orthorhombic zirconium zinc nitride (Zr3ZnN) (space group Cmcm) by HSE06 -> DOS within ~0.2 eV of EF 0.529 states/eV per atom
monoclinic Ti-Pd-Au compound TiPd4Au3 (space group C2/m) by OFR2 -> DOS within ~0.4 eV of EF 0.520 states/eV per atom
hexagonal tantalum tungsten molybdenum nitride (TaW2MoN4) (space group P-6m2), substitutional carbon on the nitrogen site (CN) (next to 3 Mo and 3 W), 1 out of 16 by PBEsol -> DOS within ~0.4 eV of EF 0.299 states/eV per atom
monoclinic yttrium disulfide (space group C2/m) by HSE06 -> ΔHf -1.97 eV/atom
monoclinic barium gold germanide (Ba3Au2Ge4) (space group C2/m), (110) facet, film thickness 8.3 Å by TM (remark: doubtful: it includes the strain energy of another functional's geometry) -> surface energy 0.76 J m⁻²
cubic titanium niobium nitride (Ti3NbN4) (space group Pm-3m), substitutional zirconium on the titanium site (ZrTi), 1 out of 12 by optB86b-vdW (remark: doubtful: it includes the strain energy of another functional's geometry) -> substitution energy 0.25 eV
trigonal PdCs2TeO6(11-20) surface (space group P-3m1), film thickness 9.6 Å by vdW-DF2 (remark: doubtful: it includes the strain energy of another functional's geometry) -> surface energy 0.39 J m⁻²
orthorhombic indium chromium sulfide (InCrS3) (space group Cmc2_1) by r2SCAN+rVV10 -> ΔHf -0.91 eV/atom
GeS (space group Amm2), neutral H interstitial, 24-atom cell, Ge-rich by r2SCAN+rVV10 -> E_form 0.75 eV
stannite Cu2HgSnSe4 (space group I-42m), Fe substituting for Sn, 1 in 4 by r2SCAN -> net spin magnetization integrated over the cell 4 μ_B, largest atomic spin magnetic moment 3.563 μ_B
tetragonal RaLi2GeSe4(100) surface (space group I-42m), film thickness 10.5 Å by r2SCAN -> surface energy 0.42 J m⁻²
CaNi4Sn2 (space group I4/mcm), Bi substituting for Sn, 1 in 8 by HSE06 -> DOS within ~0.4 eV of EF 0.398 states/eV per atom